the gas-phase protolysis Rh(C2H4)2(acac) + N2H4 → Rh(NH2NH)(C2H4)2 + Hacac, Hacac: acetylacetone (enol), acac: acetylacetonate | PW6B95-D3(BJ)//ωB97X-D3(BJ) (remark: the same calculation in ωB97M-V missed its lab check on activation energies; the saddle lies below the separated products; a lower saddle may exist) | singlet TS enthalpy relative to isolated reactants (T = 298 K): 89.5 kJ mol⁻¹
α-aluminum oxide (R-3c, No. 167), complex formed by C substituting for O and Cl substituting for O, minimum-energy configuration at every charge state | DD-r²SCAN (remark: not checked against measurements) | lowest principal value of the elastic dipole tensor for q = +1, E_F = E_VBM (positive = expansive): 15.3 eV | elastic dipole tensor, middle principal component, q = +1, E_F at VBM, positive if the defect expands the lattice: 26.4 eV | P_max(q = +1, E_F = E_VBM), largest eigenvalue of the elastic dipole tensor (positive = expansion): 41.0 eV
C (Fd-3m), Tc on C's site, charge +1, spin 1, about Td symmetry, nucleus: C with 4 C at 1.52 to 1.55 Å, 3.93 Å from the atom with the most spin, mean of 12 alike | PBEsol on HSE06 geometries | isotropic HFCC for ¹³C: 1.47 MHz | axial component b of the carbon-13 hyperfine tensor (A∥ = a + 2b): 0.54 MHz | N↑ − N↓ in the atom's Voronoi cell: 0.004 electrons
zinc-blende gallium arsenide (F-43m, No. 216), Au substituting for Ga, charge +1, spin 3/2, about C3v symmetry, nucleus: Ga with 4 As at 2.45 to 2.47 Å, 4.04 Å from the atom with the most spin, mean of 3 alike | r²SCAN on HSE06 geometries (remark: the ground state is unsure; the isotropic part lacks core polarization; in a test radical the isotropic part was over 25% off the all-electron value) | Fermi contact term for ⁶⁹Ga: -4.58 MHz | axial hyperfine coupling constant b of ⁶⁹Ga (with A∥ = a + 2b): 1.78 MHz